First-principles data

compound  symmetry  case  theory  remark  result  observed
M-TbTaO4  -  substitutional Co on the Ta site (Co_Ta)  r2SCAN with HSE06 band edges  4f levels left out  trap level E_t − E_v (0/2+) 1.08 eV; trap depth E_c − E_t (0/2+) 4.62 eV  -
zinc-blende GeSi  F-43m  Au on Ge's site  HSE06  -  trap level E_t − E_v (0/+) 0.22 eV; trap depth E_c − E_t (0/+) 0.88 eV; trap level E_t − E_v (−/0) 0.46 eV; trap depth E_c − E_t (−/0) 0.64 eV; trap level E_t − E_v (2−/−) 1.00 eV; trap depth E_c − E_t (2−/−) 0.10 eV  -
2H-MoS2  P63/mmc  substitutional Bi on the Mo site (Bi_Mo)  HSE06  further charges may be stable  trap level E_t − E_v (−/0) 0.28 eV; trap depth E_c − E_t (−/0) 1.05 eV; trap level E_t − E_v (2−/−) 1.31 eV; trap depth E_c − E_t (2−/−) 0.02 eV  -
LiNb3O8  Cmcm  substitutional Cl on the O site (Cl_O), site 4c at 0 0.92 0.25  r2SCAN with HSE06 band edges  further charges may be stable  trap level E_t − E_v (0/+) 4.04 eV; trap depth E_c − E_t (0/+) 0.11 eV  -
Sr2BiV3O11  P-1  antisite vanadium on the Bi sublattice  r2SCAN with HSE06 band edges  further charges may be stable  trap level E_t − E_v (+/2+) 1.59 eV; trap depth E_c − E_t (+/2+) 2.46 eV; trap level E_t − E_v (0/+) 2.17 eV; trap depth E_c − E_t (0/+) 1.88 eV; trap level E_t − E_v (−/0) 3.21 eV; trap depth E_c − E_t (−/0) 0.84 eV  -
DyNbO4  I41/a  Dy on Nb's site  r2SCAN with HSE06 band edges  4f levels left out  trap level E_t − E_v (3+/4+) 0.18 eV  -
bixbyite In2O3  Ia-3  S on O's site  r2SCAN with HSE06 band edges  further charges may be stable  trap level E_t − E_v (2+/4+) 1.09 eV  -
diamond-cubic Ge  Fd-3m  substitutional Co (Co_Ge)  HSE06  further charges may be stable  trap level E_t − E_v (−/0) 0.08 eV; trap depth E_c − E_t (−/0) 0.68 eV  Ge (Fd-3m): defect level above the valence band 0.25 eV (for Co, 300 K, acceptor), defect level below the conduction band 0.3 eV (for Co, acceptor)
CaSnO3  R-3  substitutional N on the O site (N_O)  HSE06  -  trap level E_t − E_v (−/0) 2.75 eV; trap depth E_c − E_t (−/0) 2.04 eV  -
InGa3As4  P-43m  Ga vacancy  HSE06  further charges may be stable  trap level E_t − E_v (2−/+) 0.61 eV; trap depth E_c − E_t (2−/+) 0.38 eV; trap level E_t − E_v (3−/2−) 0.66 eV; trap depth E_c − E_t (3−/2−) 0.34 eV  -
BaAl2Ge2O8  C2/c  antisite Ge on the Al sublattice (Ge_Al), site 8f at 0.08 0.13 0.53  r2SCAN with HSE06 band edges  -  trap level E_t − E_v (−/+) 4.72 eV; trap depth E_c − E_t (−/+) 1.21 eV  -
BeGeP2  I-42d  substitutional O on the P site (O_P)  HSE06  -  trap level E_t − E_v (0/+) 0.32 eV; trap depth E_c − E_t (0/+) 1.30 eV; trap level E_t − E_v (−/0) 1.03 eV; trap depth E_c − E_t (−/0) 0.59 eV  -
orthorhombic FeS2  -  H in an interstitial position (H_i)  HSE06  further charges may be stable  trap level E_t − E_v (−/+) 1.39 eV; trap depth E_c − E_t (−/+) 0.84 eV  -
Ta2O5  Cm  substitutional W on the Ta site (W_Ta), site 2a at 0.48 0 0.45  r2SCAN with HSE06 band edges  -  trap level E_t − E_v (0/+) 3.74 eV; trap depth E_c − E_t (0/+) 0.90 eV; trap level E_t − E_v (−/0) 4.22 eV; trap depth E_c − E_t (−/0) 0.42 eV  -
diamond cubic Si  Fd-3m  substitutional O (O_Si)  HSE06  further charges may be stable  trap level E_t − E_v (−/0) 0.89 eV; trap depth E_c − E_t (−/0) 0.26 eV  Si (Fd-3m): defect level above the valence band 0.41 eV (for O, acceptor), defect level below the conduction band 0.16 eV (for O, acceptor (-/0), off-centre substitutional site)
Ba7Zr(BO3)6  R-3  interstitial O  r2SCAN with HSE06 band edges  further charges may be stable  trap level E_t − E_v (2−/0) 2.68 eV; trap depth E_c − E_t (2−/0) 3.06 eV  -
GeAsSe  C2/m  substitutional Br on the Se site (Br_Se)  HSE06  -  trap level E_t − E_v (0/+) 0.78 eV; trap depth E_c − E_t (0/+) 0.30 eV; trap level E_t − E_v (−/0) 0.79 eV; trap depth E_c − E_t (−/0) 0.29 eV  -
ScWN3  R3c  N on W's site  r2SCAN with HSE06 band edges  -  trap level E_t − E_v (−/+) 1.53 eV; trap depth E_c − E_t (−/+) 0.91 eV; trap level E_t − E_v (3−/−) 2.08 eV; trap depth E_c − E_t (3−/−) 0.36 eV  -
Cd5OS4  I-4m2  native S interstitial (S_i)  HSE06  -  trap level E_t − E_v (+/2+) 0.53 eV; trap depth E_c − E_t (+/2+) 1.21 eV; trap level E_t − E_v (0/+) 1.00 eV; trap depth E_c − E_t (0/+) 0.74 eV  -
tetragonal scheelite BiVO4  I41/a  antisite vanadium on the Bi sublattice  r2SCAN with HSE06 band edges  -  trap level E_t − E_v (+/2+) 1.29 eV; trap depth E_c − E_t (+/2+) 2.00 eV; trap level E_t − E_v (0/+) 1.64 eV; trap depth E_c − E_t (0/+) 1.65 eV; trap level E_t − E_v (−/0) 2.24 eV; trap depth E_c − E_t (−/0) 1.05 eV  -
YScO3  P63cm  interstitial Sc  DD-RSH-CAM  further charges may be stable  trap level E_t − E_v (+/2+) 4.92 eV; trap depth E_c − E_t (+/2+) 1.53 eV  -
rock-salt PbTe  Fm-3m  Te vacancy  DD-RSH-CAM  further charges may be stable  trap level E_t − E_v (0/2+) 0.59 eV; trap depth E_c − E_t (0/2+) 0.34 eV  -
antiperovskite Sr3BiN  -  Bi monovacancy (V_Bi)  HSE06  further charges may be stable  trap level E_t − E_v (+/2+) 0.14 eV; trap depth E_c − E_t (+/2+) 0.78 eV; trap level E_t − E_v (0/+) 0.92 eV; trap depth E_c − E_t (0/+) 0.00 eV  -
Cu2ZnIn2S5  Cm  Cu on Zn's site  HSE06  -  trap level E_t − E_v (−/0) 0.17 eV; trap depth E_c − E_t (−/0) 0.98 eV  -
cubic La2O3  Ia-3  native O interstitial (O_i)  r2SCAN with HSE06 band edges  -  trap level E_t − E_v (+/2+) 0.10 eV  -
Cu2CdSnTe2S2  Fmm2  substitutional Sb on the Sn site (Sb_Sn)  HSE06  -  trap level E_t − E_v (0/+) 0.22 eV; trap depth E_c − E_t (0/+) 0.34 eV; trap level E_t − E_v (−/0) 0.42 eV; trap depth E_c − E_t (−/0) 0.14 eV  -
B20 RuGe  P213  Ge vacancy  DD-RSH-CAM  further charges may be stable  trap level E_t − E_v (2−/−) 0.10 eV; trap depth E_c − E_t (2−/−) 0.26 eV  -
Cu4SnP10  R3m  substitutional O on the P site (O_P), site 9b at 0.16 0.84 0.83  HSE06  further charges may be stable  trap level E_t − E_v (−/+) 0.99 eV; trap depth E_c − E_t (−/+) 0.06 eV  -
zinc-blende InP  F-43m  Cr on In's site  HSE06  -  trap level E_t − E_v (0/+) 0.15 eV; trap depth E_c − E_t (0/+) 1.26 eV; trap level E_t − E_v (−/0) 0.81 eV; trap depth E_c − E_t (−/0) 0.60 eV  InP (F-43m): defect level above the valence band 0.56 eV (for Cr, donor, substitutional, temperature-dependent Hall effect), defect level above the valence band 0.56 eV (for Cr, donor, isolated substitutional, temperature-dependent Hall), defect level above the valence band 0.94 eV (for Cr, single acceptor (0/-)), defect level below the conduction band 0.39 eV (for Cr, acceptor, isolated substitutional, temperature-dependent resistivity and Hall)
Bi2Se2S  R3m  Se monovacancy (V_Se), site 3a at 0 0 0.39  DD-RSH-CAM  further charges may be stable  trap level E_t − E_v (0/2+) 0.90 eV; trap depth E_c − E_t (0/2+) 0.13 eV  -
Ca3In2As4  Pnnm  antisite In on the As sublattice (In_As), site 4g at 0.23 0.83 0  DD-RSH-CAM  further charges may be stable  trap level E_t − E_v (−/0) 0.61 eV; trap depth E_c − E_t (−/0) 0.34 eV  -
AgGaS2  Pna21  interstitial Ga  r2SCAN with HSE06 band edges  -  trap level E_t − E_v (+/3+) 0.82 eV; trap depth E_c − E_t (+/3+) 1.56 eV  -